First-principles data

At the r2SCAN meta-GGA level, NbPBr in P3m1 shows a DOS within ~0.2 eV of EF of 0.822 states/eV per atom.
According to WC, HfNbTi2Si4 in Pmmm (pressure: 2.5 GPa) has a DOS within ~0.2 eV of EF of 0.570 states/eV per atom.